We ran r2SCAN meta-GGA on rhombohedral Nb₆Zn₇ (space group #166) and found that its formation energy from the elements is -0.2 eV/atom. We ran r2SCAN meta-GGA on tetragonal NbNi₄P₂ (space group #136) and found that its formation energy from the elements is -0.7 eV/atom. We ran r2SCAN meta-GGA on tetragonal Tm₂In₃ (space group #83) and found that its formation energy from the elements is -0.5 eV/atom. We ran r2SCAN+rVV10 on orthorhombic CaTi₃Bi₄ (space group #69) and found that its formation energy from the elements is -0.5 eV/atom. We ran r2SCAN meta-GGA on Ti4Al5 (space group I4/mmm) and found that its formation energy from the elements is -0.4 eV/atom. We ran HSE06+D3 on trigonal Bi₂SbTe₃ (space group #164) and found that its formation energy from the elements is -0.2 eV/atom. When CdInSbSe (space group R3m) is calculated with r2SCAN+rVV10, the formation energy from the elements is -0.4 eV/atom. We ran r2SCAN meta-GGA on rhombohedral Lu₂Co₃Al (space group #166) and found that its formation energy from the elements is -0.3 eV/atom. When cubic ScHf₃O (space group #221) is calculated with r2SCAN meta-GGA, the formation energy from the elements is -1.1 eV/atom. We ran r2SCAN meta-GGA on orthorhombic V₃GeC (space group #63) and found that its formation energy from the elements is -0.5 eV/atom. We ran r2SCAN meta-GGA on rhombohedral Fe₄Zn (space group #166) and found that its formation energy from the elements is 0.0 eV/atom. When monoclinic BaPd₂In₂ (space group #11) is calculated with r2SCAN+rVV10, the formation energy from the elements is -0.7 eV/atom. We ran r2SCAN+U+rVV10 on monoclinic Ca₂Cu(PO₄)₂ (space group #12) and found that its formation energy from the elements is -2.7 eV/atom. When orthorhombic Pd₂Se₃ (space group #59) is calculated with r2SCAN meta-GGA, the formation energy from the elements is -0.3 eV/atom. When orthorhombic VFe₁₄Ge (space group #65) is calculated with r2SCAN meta-GGA, the formation energy from the elements is -0.1 eV/atom. We ran HSE06 hybrid DFT on monoclinic Mo₁₃O₃₃ (space group #5) and found that its formation energy from the elements is -1.9 eV/atom. We ran r2SCAN meta-GGA on YPd2In4 (space group P4/mmm) and found that its formation energy from the elements is -0.6 eV/atom. When monoclinic Cu₂HgGeTe₃Se (space group #8) is calculated with r2SCAN+rVV10, the formation energy from the elements is -0.2 eV/atom. We ran r2SCAN meta-GGA on hexagonal Hf₂Al₃C₄ (space group #194) and found that its formation energy from the elements is -0.6 eV/atom. We ran r2SCAN+rVV10 on Ba(SH)I (space group P63mc) and found that its formation energy from the elements is -1.5 eV/atom. When YCuIn2 (space group I4/mmm) is calculated with r2SCAN+rVV10, the formation energy from the elements is -0.5 eV/atom. When tetragonal SrY₈Co₄ (space group #87) is calculated with r2SCAN meta-GGA, the formation energy from the elements is 0.1 eV/atom. When monoclinic Ba₂Ru₃O₈ (space group #12) is calculated with r2SCAN meta-GGA, the formation energy from the elements is -1.8 eV/atom. We ran r2SCANh on alpha-Ga₄GeO₈ (space group #12) and found that its formation energy from the elements is -2.0 eV/atom.